Computed values

1. ScRhPdBi intermetallic in No. 216: r2SCAN reflectance (450 nm) 40 %, reflectance (550 nm) 45 %, reflectance (633 nm) 42 %, reflectance (650 nm) 43 %